cubic AuAl$_{2}$ [#225], vacancy-mediated Ni diffusion, substitutional on the Al site, paired with V_Al by optB86b-vdW on r2SCAN geometries (remark: not checked against measurements) => vacancy–solute binding energy, positive for attraction 0.24 eV
the gas-phase ion-pair formation e⁻ + MoCl3(NCMe)2 → MoCl3(NCMe)⁻ (rearranged) + MeCN⁺ + e⁻, NCMe: acetonitrile by r2SCAN-D4//ωB97X-D3(BJ) (remark: not checked against measurements) => thermodynamic threshold energy at 0 K 10.21 eV